* InGaZnO4 (amorphous), O atom (bonded to 2 In and 1 Ga; 3.07 Å from the defect) at an O vacancy (charge +2; the missing O was bonded to 1 In, 2 Ga and 1 Zn; nearest metals Ga at 2.2 Å, Ga at 2.2 Å, In at 2.3 Å, Zn at 2.7 Å and In at 3.3 Å): r²SCAN (remark: not checked against measurements; a learned potential made the glass; without the cell's charged background, about 0.2 eV higher per unit of positive charge; with the core hole its sign may differ) ΔEB(O 1s, initial state) with respect to the pristine-film O average -0.25 eV, O 1s binding energy shift in the initial-state approximation, relative to the same atom without the defect 0.40 eV